Calculated properties

With r²SCAN, we obtain for a Ga atom (bonded to 4 O; to 5 O without the defect; 3.73 Å from the defect) at an O vacancy (charge 0; the missing O was bonded to 3 In and 1 Zn; nearest metals In at 1.9 Å, In at 2.0 Å, In at 2.4 Å, Zn at 2.7 Å and Ga at 3.6 Å) in a-InGaZnO (In:Ga:Zn = 4:1:1) (remark: not checked against measurements; a learned potential made the glass; it may ionize in a larger cell; with the core hole its sign may differ) an initial-state Ga 1s binding-energy shift (relative to its element's mean in the defect-free film) of 0.21 eV and an initial-state Ga 1s binding-energy shift (relative to the same atom without the defect) of 0.09 eV.
With r2SCAN+rVV10, we obtain for AlCl3 on an amorphous Ta2O5 film surface with [OH] = 4.7 nm⁻² (associative (non-dissociative) adsorption at 0.79 nm⁻²) (remark: not checked against measurements; partly dissociated, with a bond stretched by over 18%; one small patch, and a learned potential made the glass; counts from the monomer, though the vapour can be largely dimers; the surface is metastable, as it has a lower form) an adsorption energy (negative if bound) of -2.63 eV.
Calculations on Rh(CH2CHCH2)3(ads) → Rh(CH2CHCH2)2(CH2CHCH)(ads) + H(ads) on Rh(111) at a NH precoverage of 5.7 nm⁻² (in-plane cell area 1.57 nm²) with harmonic transition-state theory on r2SCAN+rVV10//rev-vdW-DF2 (remark: the same calculation in rev-vdW-DF2 missed its lab check on clean surfaces' barriers; the barrier may be too low, as DFT didn't follow the whole path; any barrier to entering the layer is left out; DFT didn't follow the whole path; the slab's lower magnetic state isn't used; may be too fast, as any rise to the separated fragments isn't counted) yield a log10 of the reaction probability per collision from the gas (300 °C, if the layer doesn't block it) of -2.3.
With r2SCAN+rVV10 with HSE06 band edges, we obtain for a cobalt interstitial in wurtzite CdSe in P63mc, hexagonal (remark: a lower state may be missing; a further charge may be stable) a highest stable charge of 2 e and a lowest stable charge of 0.00 e.
With r2SCAN+rVV10, we obtain for the reaction Si-O + HF → Si-F + H-O of one molecule with one Si-O bond in organosilicate glass (SiCOH) with CH3/Si = 1 (Si22C22O33H66 model) (once the molecule has reacted with one 1.64 Å bond chosen for a low TS, where the attacked Si had bonds to 2 O and 2 C, and the leaving O to 2 Si with a bond angle of 137°) (remark: the glass is a bond-switching model) a distance from the attacked Si to the leaving O of 3.31 Å, a distance from the attacked Si to the molecule's F of 1.63 Å, a distance from the molecule's F to the transferred H of 1.79 Å and a distance from the leaving O to the transferred H of 0.97 Å.
Calculations on a surface N atom (bonded to 2 H and Al, and to Mo of the adsorbate; accepting an H bond from N, donating 2 H bonds to N; 0.2 Å above the adsorbate-free surface's top heavy atom) beside intact adsorbed MoO2Cl2 on NH2/NH3-terminated AlN(0001) (3:1, one adsorbate on each top Al atom) (coverage 1.00 × 10¹⁴ cm⁻²) with r2SCAN on r2SCAN+rVV10 geometries (remark: the slab has an unscreened polarization field) yield a Bader charge of N (ground state) of -1.61 e and a Bader charge of N (with the core hole, counting its charge) of -1.44 e.
With r2SCAN+rVV10 on rescaled r2SCAN geometries, we obtain for the V_Al–Cl complex in cubic Al3Sc in Pm-3m, cubic (Cl coordination: 8 Al + 4 Sc, incl. E_f of the Al vacancy, μ_Cl from Cl2(g), μ_Al from elemental Al) (remark: not checked against measurements) a solution energy (without zero-point energy) of 1.31 eV and a solution energy (with zero-point energy from r2SCAN) of 1.31 eV.
With transition-state theory on HSE06-D3(BJ)//r2SCAN+rVV10, we obtain for the reaction MoOCl3* + H2 → MoHCl3(OH)* on methylated amorphous SiO2 model of SiOCH (2.8 × 10¹⁴ Si-CH3/cm², 1.4 × 10¹⁴ OH/cm²) following chemisorption by O-H* + MoOCl4 → O-MoOCl3* + HCl (10 Pa gas pressure, 1.45 nm² cell) (remark: not checked against measurements; one patch of a glass that a learned potential made; the product can fall back, so it assumes a further step that takes 1 s; the reference surface relaxed to a lower form; the slab may have a lower form; with estimated vibrations) a log10 of the net rate per site in s⁻¹, ignoring competing reactions (150 °C) of -22.4, a log10 of the net rate per site in s⁻¹, ignoring competing reactions (250 °C) of -17.8, a log10 of the net rate per site in s⁻¹, ignoring competing reactions (350 °C) of -16.4 and a log10 of the net rate per site in s⁻¹, ignoring competing reactions (450 °C) of -15.8.